Computed values

rev-vdW-DF2 predicts that CH2NH(ads) → CHNH(ads) + H(ads) on the Ru(0001) surface (remark: this method missed its lab check) has an activation barrier from the adsorbed reactant of 0.13 eV and an energy of the transition state relative to the gas-phase reactant of -1.82 eV.